Calculated properties

Compound  Space group  System  Method  Remark  Result
hexagonal Al3Ir  P6_3/mmc, No. 194  unsupported 0.64-nm-thick nanosheet with (11-20) faces, made, 3-layer slab  PBEsol on rescaled r2SCAN geometries  not checked against measurements  excess energy over the bulk crystal (0 K) 0.444 eV/atom; excess energy per nominal surface area (0 K) 1.49 J/m²
amorphous In2O3  -  O atom (bonded to 3 In; to 4 In without the defect; 3.58 Å from the defect) at interstitial H (charge -1; as a hydroxyl; nearest metals In at 2.3 Å, In at 2.7 Å, In at 2.7 Å, In at 2.8 Å and In at 3.1 Å)  DFT-r2SCAN  not checked against measurements; a learned potential made the glass; it may ionize in a larger cell; metals trap two of the electrons, and in HSE06 such forms are almost never as stable as charge +1; includes a lasting rearrangement of the glass; without the cell's charged background, about 0.2 eV higher per unit of positive charge; with the core hole its sign may differ  initial-state O 1s binding-energy shift (relative to its element's mean in the defect-free film) -0.41 eV; initial-state O 1s binding-energy shift (relative to the same atom without the defect) -0.42 eV